Computed values

| compound | space group | case | functional | remark | result |
|---|---|---|---|---|---|
| ZrSn₃S₈ | R-3m, #166 | uniaxial strain ε = -2% along [0001] | PBE | - | E_strained − E_unstrained 2.259 meV per atom; σ_uniaxial (tensile > 0) -1.404 GPa |
| WTe₂ | - | atomically thin sheet, -1.6% in-plane uniaxial strain perpendicular to the shortest lattice vector | CHGNet 0.3.0 (machine-learned potential) | - | E_strained − E_unstrained 1.337 meV per atom; in-plane uniaxial stress (+ tensile, − compressive) -0.823 N/m |
| ScBi₂AlO₆ | R3, #146 | under biaxial strain of +1% in the (0001) plane | SCAN | - | E_strained − E_unstrained 2.441 meV per atom; average in-plane normal stress (+ tensile, − compressive) 3.442 GPa |
| W₄SeS₇ | Cm, #8 | under biaxial strain of -3% in the (100) plane, other dimensions fixed | PET-OMat-S+D3(BJ) (machine-learned potential) | - | E_strained − E_unstrained 29.46 meV per atom; average in-plane normal stress (+ tensile, − compressive) -9.387 GPa |
| PtS₂ | P-3m1, #164 | uniaxial strain ε = -1.6% along [1-100] | PET-MAD-S 1.6+D3(BJ) (machine-learned potential) | doubtful: it relaxed to a cell whose proportions differ from the given one's by over 8% | E_strained − E_unstrained 1.791 meV per atom; σ_uniaxial (tensile > 0) -1.948 GPa |
| Mg3ZnO4 | Cmmm | -1.2% biaxial strain in the (001) plane | PBE | - | E_strained − E_unstrained 3.050 meV per atom; average in-plane normal stress (+ tensile, − compressive) -4.239 GPa |
| GeSiO4 | Cmmm | +1% uniaxial strain along [100] | PBEsol | - | E_strained − E_unstrained 1.143 meV per atom; σ_uniaxial (tensile > 0) 4.709 GPa |
| WC-type NbN | - | under biaxial strain of +2.4% in the (10-10) plane | PET-OMat-S (machine-learned potential) | - | E_strained − E_unstrained 27.15 meV per atom; average in-plane normal stress (+ tensile, − compressive) 15.49 GPa |